Calculated properties

formula	space group	case	functional	result
La3Ta2N6	I4/mmm	(101) surface, 4.0 Å film	PBEsol	γ$_{surf}$ 1.3 J m⁻²
Ba$_{2}$AgZn$_{3}$Sb$_{4}$	P$\bar{4}$m2, #115	-	PET-OMat-S (machine-learned potential)	c$_{44}$ 22.09 GPa; VRH Poisson's ratio 0.333
AgTaS$_{3}$	Cmcm, #63	Pt$_{Ag}$, substitution level 1/6	PET-OMat-S (machine-learned potential)	substitution energy E$_{sub}$ 0.9 eV
Sc$_{2}$RuZn$_{4}$	P4/nmm, #129	(100) face, 16.7-Å-thick slab	PET-OMat-S (machine-learned potential)	γ$_{surf}$ 1.3 J m⁻²